Formula  Symmetry  Case  Method  Result  measured
NiGaAl  F-43m  -  HISS  lowest zone-center optical phonon frequency (negative if imaginary) 212.9 cm-1  -
YbPd2Si2  I4/mmm  -  PBEsol  lowest zone-center optical phonon frequency (negative if imaginary) 97.10 cm-1  -
Co3Ni  Pm-3m  at 6 GPa  PBEsol  lowest zone-center optical phonon frequency (negative if imaginary) 194.6 cm-1  -
Ba3GeO5  P-43m  -  r2SCAN+D3(BJ)-ATM  lowest zone-center optical phonon frequency (negative if imaginary) 42.40 cm-1; average high-frequency dielectric constant 3.436; long-wavelength index of refraction (isotropic average) 1.854; optical birefringence (extraordinary minus ordinary) 0.000  Ba3GeO5 (tetragonal): refractive index = 1.9 (at 589 nm, least principal value)